crystal & symmetry & case & functional & remark & result \\
\hline
β-Ga$_{2}$O$_{3}$ & C2/m & complex formed by a fluorine dopant on an oxygen site and a hydrogen interstitial, ground-state structure at each charge state q & DFT-r2SCAN & the pair may not be bound; not checked against measurements & lowest eigenvalue of the elastic dipole tensor in charge state +2, with the Fermi level at the VBM (positive for lattice expansion) 0.9 eV; elastic dipole tensor, middle principal component, q = +2, E$_{F}$ at VBM, positive if the defect expands the lattice 6.2 eV; largest principal elastic dipole component, q = +2, Fermi level referenced to and set at the VBM (positive sign for lattice dilation) 6.6 eV \\
4H-SiC & - & zinc dopant on a silicon site, ground-state structure at each charge state q & DFT-r2SCAN & not checked against measurements & lowest eigenvalue of the elastic dipole tensor in charge state -2, with the Fermi level at the VBM (positive for lattice expansion) 5.0 eV; elastic dipole tensor, middle principal component, q = -2, E$_{F}$ at VBM, positive if the defect expands the lattice 5.0 eV; largest principal elastic dipole component, q = -2, Fermi level referenced to and set at the VBM (positive sign for lattice dilation) 13.3 eV \\
β-Si$_{3}$N$_{4}$ & P6$_{3}$/m & magnesium interstitial, lowest-energy structure on the migration pathway & DFT-HSE06 & not checked against measurements & lowest eigenvalue of the elastic dipole tensor in charge state +2, with the Fermi level at the VBM (positive for lattice expansion) -0.1 eV; elastic dipole tensor, middle principal component, q = +2, E$_{F}$ at VBM, positive if the defect expands the lattice 5.2 eV; largest principal elastic dipole component, q = +2, Fermi level referenced to and set at the VBM (positive sign for lattice dilation) 5.2 eV \\
indium gallium zinc oxide (InGaZnO$_{4}$) & P2/m & complex formed by a gallium antisite on the zinc site and a nitrogen dopant on an oxygen site, cation-ordered structure, lowest-energy configuration for each charge state & DFT-r2SCAN & not checked against measurements & P$_{min}$ (q = 0), lowest principal value of the elastic dipole tensor P$_{ij}$ (P > 0 for expansion) -2.1 eV; intermediate eigenvalue of the elastic dipole tensor in charge state 0 (positive for lattice expansion) -1.8 eV; maximum eigenvalue of the elastic dipole tensor P$_{ij}$ for q = 0 (positive = expansive) 1.1 eV \\
alpha-Al$_{2}$O$_{3}$ & - & antimony dopant on an aluminum site, ground-state structure at each charge state q & DD-r2SCAN & not checked against measurements & P$_{min}$ (q = 0), lowest principal value of the elastic dipole tensor P$_{ij}$ (P > 0 for expansion) 13.8 eV; intermediate eigenvalue of the elastic dipole tensor in charge state 0 (positive for lattice expansion) 29.3 eV; maximum eigenvalue of the elastic dipole tensor P$_{ij}$ for q = 0 (positive = expansive) 29.3 eV \\
gallium nitride (GaN) & - & nickel interstitial, lowest-energy structure on the migration pathway & DFT-PBEsol & not checked against measurements & P$_{min}$ (q = 0), lowest principal value of the elastic dipole tensor P$_{ij}$ (P > 0 for expansion) 12.9 eV; intermediate eigenvalue of the elastic dipole tensor in charge state 0 (positive for lattice expansion) 14.2 eV; maximum eigenvalue of the elastic dipole tensor P$_{ij}$ for q = 0 (positive = expansive) 17.1 eV \\
diamond cubic Si & Fd-3m & Al on Si's site next to Ga on Si's site, in its lowest form at each charge & DD-r2SCAN & the pair may not be bound & lowest eigenvalue of the elastic dipole tensor in charge state -2, with the Fermi level at the VBM (positive for lattice expansion) 4.7 eV; elastic dipole tensor, middle principal component, q = -2, E$_{F}$ at VBM, positive if the defect expands the lattice 5.0 eV; largest principal elastic dipole component, q = -2, Fermi level referenced to and set at the VBM (positive sign for lattice dilation) 5.0 eV \\
monoclinic HfO$_{2}$ & - & molybdenum dopant on a hafnium site, ground-state structure at each charge state q & DD-r2SCAN & the supercell may bias an open shell's anisotropy; not checked against measurements & lowest eigenvalue of the elastic dipole tensor in charge state +1, with the Fermi level at the VBM (positive for lattice expansion) -10.7 eV; elastic dipole tensor, middle principal component, q = +1, E$_{F}$ at VBM, positive if the defect expands the lattice -5.7 eV; largest principal elastic dipole component, q = +1, Fermi level referenced to and set at the VBM (positive sign for lattice dilation) -3.8 eV \\
aluminum nitride (AlN) & - & complex formed by a germanium dopant on an aluminum site and an aluminum monovacancy, ground-state structure at each charge state q & DFT-r2SCAN & not checked against measurements & lowest eigenvalue of the elastic dipole tensor in charge state -2, with the Fermi level at the VBM (positive for lattice expansion) -8.0 eV; elastic dipole tensor, middle principal component, q = -2, E$_{F}$ at VBM, positive if the defect expands the lattice 16.2 eV; largest principal elastic dipole component, q = -2, Fermi level referenced to and set at the VBM (positive sign for lattice dilation) 16.5 eV \\
rutile GeO$_{2}$ & - & complex formed by an arsenic dopant on a germanium site and a germanium monovacancy, ground-state structure at each charge state q & DFT-HSE06 & the supercell may bias an open shell's anisotropy; not checked against measurements & lowest eigenvalue of the elastic dipole tensor in charge state -2, with the Fermi level at the VBM (positive for lattice expansion) 0.8 eV; elastic dipole tensor, middle principal component, q = -2, E$_{F}$ at VBM, positive if the defect expands the lattice 8.5 eV; largest principal elastic dipole component, q = -2, Fermi level referenced to and set at the VBM (positive sign for lattice dilation) 9.4 eV \\
anatase TiO$_{2}$ & - & complex formed by an aluminum dopant on a titanium site and a nitrogen dopant on an oxygen site, ground-state structure at each charge state q & DD-r2SCAN & the supercell may bias an open shell's anisotropy; not checked against measurements & lowest eigenvalue of the elastic dipole tensor in charge state +1, with the Fermi level at the VBM (positive for lattice expansion) 2.4 eV; elastic dipole tensor, middle principal component, q = +1, E$_{F}$ at VBM, positive if the defect expands the lattice 13.0 eV; largest principal elastic dipole component, q = +1, Fermi level referenced to and set at the VBM (positive sign for lattice dilation) 13.8 eV \\
monoclinic ZrO2 & P21/c & F on O's site next to Si on Zr's site, in its lowest form at each charge & DFT-HSE06 & not checked against measurements & lowest eigenvalue of the elastic dipole tensor in charge state -1, with the Fermi level at the VBM (positive for lattice expansion) 4.9 eV; elastic dipole tensor, middle principal component, q = -1, E$_{F}$ at VBM, positive if the defect expands the lattice 8.1 eV; largest principal elastic dipole component, q = -1, Fermi level referenced to and set at the VBM (positive sign for lattice dilation) 13.3 eV \\